Simulation summary

DFT-r2SCAN run on LaN2 (C2/c) finished: heat of formation = -1.05 eV atom⁻¹
DFT-r2SCAN run on Li2Sc2IrPdSn2 (P-4m2) finished: ε2^inter(0.5 eV) = 20, ε2^inter(0.75 eV) = 3.0, ε2^inter(1 eV) = 1.0, ε2^inter(1.25 eV) = 0.56, ε2^inter(1.5 eV) = 1.6, ε2^inter(2 eV) = 9.6
DFT-r2SCAN run on ScZr3Co4 (Pmmm) finished: heat of formation = -0.33 eV atom⁻¹
DFT-r2SCAN run on Ac2Au4ZnSi3 (P-4m2) finished: mean net atomic charge of Ac from Bader analysis = 1.79 e, mean net atomic charge of Au from Bader analysis = -1.11 e, mean net atomic charge of Zn from Bader analysis = 0.29 e, mean net atomic charge of Si from Bader analysis = 0.18 e